Computed values

Q: What does r²SCAN with HSE06 band edges give for F_{i} in Cu2O [#224] (remark: a lower state may be missing; a further charge may be stable)?
A: The maximum stable charge state, q_max is 0.00 e and the lowest stable net charge is -1 e.

Q: What does ωB97M-V//ωB97X-D3(BJ) give for the gas-phase dissociative ionization e⁻ + Ni(dmamp)2 → Ni(dmamp) + dmamp⁺ (rearranged) + 2 e⁻ (dmamp: 1-dimethylamino-2-methyl-2-propoxo) (remark: not checked against measurements)?
A: The 0 K thermochemical threshold energy is 9.19 eV.

Task: estimate the HSE06 result for the Mg_{Si}-C_{O} complex in low quartz (SiO2) (charge 0, spin 1, about C1 symmetry, nucleus: Si with 4 O at 1.59 to 1.69 Å, 2.75 Å from the atom with the most spin) (remark: the ground state is unsure; the isotropic part lacks core polarization).
Answer: ²⁹Si HFC A_xx (principal value of smallest magnitude) -22.1 MHz, median-magnitude eigenvalue of A(²⁹Si) -23.2 MHz and ²⁹Si principal hyperfine coupling constant of largest magnitude -28.2 MHz

Q: What does RPBE//rev-vdW-DF2 give for surface decomposition of SiH3N(CH3)2* to SiH2N(CH3)2* + H* on the Si termination of Mo5Si3(110) (remark: not checked against measurements)?
A: The ΔE_r (each adsorbed species calculated separately) is -0.73 eV.

Task: estimate the RPBE//r²SCAN+rVV10 result for the reaction Ni(OH)* + Cl* → Ni vacancy + NiCl(OH)(g) at a top Ni atom (originally bonded to 5 Cl) on NiCl2(10-14) facet (1.44 nm² cell) (remark: not checked against measurements).
Answer: energy required for desorption of the etch product 1.76 eV

Task: estimate the B2GP-PLYP-D3(BJ)//ωB97X-D3(BJ) result for the gas-phase dissociative ionization e⁻ + SbH2(OMe) → SbH(OMe) + H⁺ + 2 e⁻ (remark: not checked against measurements).
Answer: 0 K thermochemical threshold energy 16.23 eV

Q: What does RPBE//rev-vdW-DF2 give for the elementary step Mo(PF2)(PF3)2* + * → Mo(PF2)(PF3)* + PF3* on Mo(110) (remark: further bonds break past the saddle)?
A: The barrier height from the adsorbed reactant to the transition state is 0.54 eV.

Q: What does rev-vdW-DF2//r²SCAN+rVV10 give for an inhibitor layer of butylphosphonic acid (bound by BuPO3H2 → PC4H10O3* + H*) on pristine C54-TiSi2(001) (1.57 nm² cell) (remark: r2SCAN+rVV10 missed its lab check on layers' densities and losses; sensitive to the site; the slab has a lower form)?
A: The ΔE_rxn per added molecule, 0 → 0.6 nm⁻² is -3.34 eV, the ΔE_rxn per added molecule, 0.6 → 1.3 nm⁻² is -3.40 eV, the ΔE_rxn per added molecule, 1.3 → 1.9 nm⁻² is -2.80 eV, the ΔE_rxn per added molecule, 1.9 → 2.6 nm⁻² is -2.88 eV, the ΔE_rxn per added molecule, 2.6 → 3.2 nm⁻² is -2.72 eV and the ΔE_rxn per added molecule, 3.2 → 3.8 nm⁻² is -2.20 eV.

Q: What does B2GP-PLYP-D3(BJ)//ωB97X-D3(BJ) give for Cl-atom loss on electron ionization of gaseous WF2Cl2 (products: WF2Cl⁺ + Cl + 2 e⁻) (remark: not checked against measurements; a ground state's spin is unsure)?
A: The 0 K thermochemical threshold energy is 12.09 eV.

Task: estimate the B2GP-PLYP-D3(BJ)//ωB97X-D3(BJ) result for the electron-induced heterolytic cleavage BClBr2 → BClBr⁺ + Br⁻ in the gas phase (remark: not checked against measurements).
Answer: 0 K thermochemical threshold energy 8.15 eV

Q: What does HSE06 on r²SCAN geometries give for an O atom (bonded to 2 In, 1 Ga and 1 Zn; 3.65 Å from the defect) at interstitial H (charge +1; as a hydroxyl; nearest metals Zn at 2.5 Å, In at 2.6 Å, Ga at 2.9 Å, Zn at 2.9 Å and Zn at 3.1 Å) in amorphous InGaZnO4 (cooled at 3 K/ps) (remark: such values missed their lab check; a learned potential made the glass; includes a lasting rearrangement of the glass)?
A: The nuclear quadrupole coupling constant C_Q of ¹⁷O is -2.81 MHz.

Q: What does RPBE on rescaled r²SCAN geometries give for B_{i} in RhSi [#62] (most stable site, B taken from B2H6 with release of H2) (remark: not checked against measurements)?
A: The solution energy E_sol excluding zero-point energy is 1.48 eV and the zero-point-corrected dissolution energy (zero-point term from r²SCAN) is 1.15 eV.

Q: What does B2GP-PLYP-D3(BJ)//ωB97X-D3(BJ) give for the gas-phase dissociation SiMe2(vinyl) → SiMe2 + C2H3 (remark: not checked against measurements)?
A: The D_0 is 3.16 eV.

Task: estimate the r²SCAN+rVV10//rev-vdW-DF2 result for the W(110) surface reaction Cp + O → cyclo[CCHCHCHCH] + OH (all species adsorbed) (remark: not checked against measurements).
Answer: ΔE_r (each adsorbed species calculated separately) 0.96 eV

Task: estimate the PBEsol on HSE06 geometries result for Cl_{C} in 4H-SiC (4H polytype, charge 0, spin 1/2, on the hexagonal site of C, about Cs symmetry, nucleus: Cl with 3 Si at 2.20 to 2.51 Å, part of the defect, 2.51 Å from the atom with the most spin).
Answer: C_Q(³⁵Cl) 18.5 MHz and Voronoi atomic spin population ρ 0.016 electrons

Task: estimate the optB88-vdW//r²SCAN+rVV10 result for the reaction O-H* + PH3 → O-PH2* + H2 on a-HfO2 with a surface OH coverage of 6.7 per nm² (1.19 nm² cell) (remark: r2SCAN+rVV10 missed its lab check on barriers; a lower path may exist; one patch of a glass that a learned potential made).
Answer: E_a from the adsorbed state 2.48 eV and E_TS − E(separated reactants) 1.87 eV

Q: What does scalar-relativistic MP2 give for an isolated neutral Cd–Cs atom pair (lowest electronic state found, relative to the separate atoms) (remark: not checked against measurements)?
A: The E_int at R = 0.45 Å is 4842.8 eV, the E_int at R = 0.5 Å is 3584.8 eV, the E_int at R = 0.6 Å is 2023.1 eV, the E_int at R = 0.7 Å is 1188.3 eV, the E_int at R = 0.8 Å is 749.7 eV and the E_int at R = 0.9 Å is 477.3 eV.

Task: estimate the r²SCAN+rVV10 result for a surface Co atom (bonded to 9 Co, and to C of the adsorbate; 0.1 Å above the adsorbate-free surface's top heavy atom; one of 5 alike) beside the adsorbed product of the step Ru(dmbd)(CO)3 → Ru(dmbd)(CO)2* + CO* (dmbd = 2,3-dimethylbutadiene) on pristine Co(0001) (coverage 1.19 per nm²) (remark: the product may have lower forms).
Answer: d_min(Co–Co) 2.45 angstrom, upper end of the Co–Co bond-length range 2.54 angstrom and surface–adsorbate Co–C bond length 1.99 angstrom

Task: estimate the RPBE//rev-vdW-DF2 result for Cl atom transfer from adsorbed Al(CH3)Cl to the Al-terminated θ-CuAl2(001) surface, leaving Al(CH3)*.
Answer: barrier height from the adsorbed reactant to the transition state 0.37 eV

Task: estimate the r²SCAN with spin–orbit coupling + Boltzmann transport with a constant relaxation time result for YCoGe2 [Cmcm] (r2SCAN structure, axes c < a < b) (remark: the same calculation in r2SCAN missed its lab check on Hall coefficients for a constant mean free path; so anisotropic that a polycrystal's value can lie far from the mean).
Answer: ordinary Hall coefficient R_0 at 295 K in a weak field parallel to a (negative for electron-like carriers) 2.79 ×10⁻¹⁰ m³/C, ordinary R_H (B ∥ b, B → 0, 295 K) 0.607 ×10⁻¹⁰ m³/C, R_H (ordinary, B → 0, B ∥ c, T = 295 K, negative if electron-like) 1.32 ×10⁻¹⁰ m³/C and direction-averaged ordinary low-field Hall coefficient R_H at 295 K (negative for electrons) 1.57 ×10⁻¹⁰ m³/C

Q: What does ωB97M-V//ωB97X-D3(BJ) give for dissociative ionization of gaseous IrH2Cl2 into IrH2Cl + Cl⁺ + 2 e⁻ by electron impact (remark: not checked against measurements)?
A: The 0 K thermochemical threshold energy is 16.36 eV.

Q: What does rev-vdW-DF2 give for a stack of α-In2Se3-type In2S3 (fourfold side up), α-In2Se3-type In2S3 (fourfold side up) and α-In2Se3-type In2S3 (fourfold side down) (bottom to top) in AcBbA BaCcB CaAbC stacking (sites lettered from the bottom, anions in capitals) (remark: not checked against measurements; rough, as the gap is nearly or fully closed)?
A: The valence-band maximum (VBM) vs. vacuum above the slab is -6.176 eV and the conduction band minimum relative to the top vacuum level is -6.223 eV.

Task: estimate the ωB97M-V without VV10//ωB97X-D3(BJ) result for gaseous WBr5 (name: tungsten pentabromide) (remark: not checked against measurements).
Answer: mean static electronic polarizability ⟨α⟩ 24.3 Å^3

Q: What does rev-vdW-DF2 give for CN adsorbed on Ni(111) (0.85 nm² cell) (remark: not checked against measurements)?
A: The mean energy of formation per adspecies at a surface density of 1.2 nm⁻², relative to CH4(g), NH3(g) and H2(g) is 2.12 eV, the mean energy of formation per adspecies at a surface density of 2.4 nm⁻², relative to CH4(g), NH3(g) and H2(g) is 2.14 eV, the mean energy of formation per adspecies at a surface density of 3.5 nm⁻², relative to CH4(g), NH3(g) and H2(g) is 2.16 eV, the mean energy of formation per adspecies at a surface density of 4.7 nm⁻², relative to CH4(g), NH3(g) and H2(g) is 2.20 eV and the mean energy of formation per adspecies at a surface density of 11.8 nm⁻², relative to CH4(g), NH3(g) and H2(g) is 3.05 eV.